Calculated properties

β-Ga2O3 (space group C2/m), Mo on Ga's site, charge +2, spin 1/2, on the Ga site with 6 O at a mean 2.00 Å, about Cs symmetry, nucleus: Ga with 6 O at 1.91 to 2.11 Å, 3.14 Å from the atom with the most spin, mean of 2 alike | HSE06 hybrid DFT | ⁶⁹Ga quadrupole coupling constant 15.9 MHz | asymmetry of the EFG tensor 0.47 | site spin magnetisation (Voronoi-cell integration) 0.011 electrons | local s-channel spin population (PAW-sphere projection) 0.007 electrons | p-orbital spin population in the atom's PAW sphere 0.005 electrons | d-projected spin magnetization within the atom's PAW sphere 0.001 electrons
wurtzite gallium nitride (space group P63mc, no. 186), Ir replacing Ga (Ir_{Ga}), charge 0, spin 1, about Cs symmetry, nucleus: Ga with 4 N at 1.91 to 1.95 Å, 3.25 Å from the atom with the most spin, mean of 2 alike | PBEsol on HSE06 geometries | ⁶⁹Ga quadrupole coupling constant -4.62 MHz | site spin magnetisation (Voronoi-cell integration) 0.019 electrons